First-principles data

Task: estimate the r2SCAN molecular dynamics result for the recoil ejection of HfF5 from the surface of fluorinated (1̄11) facet of m-HfO₂ carrying 18.3 F per nm² (kick along the outward normal to the group HfF5 as a whole with ligands that it shared with its neighbours, which has 3 Hf-O and 7 F-Hf bonds to the surface and whose Hf lies 1.78 Å below the highest atom, 1.31 nm² cell at 0 K, one trajectory after a recoil of 11.4 eV, the departing fragment being the kicked atoms with any ligands that hung on them, less any that have broken away) (remark: may be off, as the trajectory didn't conserve energy well).
Answer: force pulling the departing fragment back (at 312.92 fs) -0.14 eV/Å, force pulling the departing fragment back (at 399.1 fs) -0.14 eV/Å, force pulling the departing fragment back (at 477.1 fs) 0.08 eV/Å and force pulling the departing fragment back (at 558.1 fs) -0.03 eV/Å

Task: estimate the r2SCAN molecular dynamics result for the recoil ejection of Zn from the surface of rearranged form of amorphous InGaZnO4 with OH, then modified (added HF: 3.4 per nm²) (kick along the outward normal to the Zn atom, which has 3 Zn-O and 1 Zn-F bonds to the surface and lies 1.29 Å below the highest atom, 1.16 nm² cell at 0 K, one trajectory after a recoil of 10.38 eV, the departing fragment being the kicked atoms with any ligands that hung on them, less any that have broken away) (remark: may be off, as the trajectory didn't conserve energy well; a learned potential made the glass).
Answer: force pulling the departing fragment back (at 194.8 fs) -2.81 eV/Å, force pulling the departing fragment back (at 221.8 fs) 2.56 eV/Å, force pulling the departing fragment back (at 251.83 fs) -0.60 eV/Å and force pulling the departing fragment back (at 285.1 fs) 2.04 eV/Å

Task: estimate the r2SCAN molecular dynamics result for the recoil ejection of MoS from the surface of initially bare Mo(110), then modified (added S: 1.2 per nm²) (kick along the outward normal to the group MoS as a whole with ligands that it shared with its neighbours, which has 10 Mo-Mo and 3 S-Mo bonds to the surface and whose Mo lies 1.66 Å below the highest atom, 0.84 nm² cell at 0 K, one trajectory after a recoil of 10.77 eV, the departing fragment being the kicked atoms with any ligands that hung on them, less any that have broken away).
Answer: force pulling the departing fragment back (at 173.78 fs) 0.57 eV/Å, force pulling the departing fragment back (at 178.03 fs) 0.53 eV/Å and force pulling the departing fragment back (at 233.24 fs) 0.25 eV/Å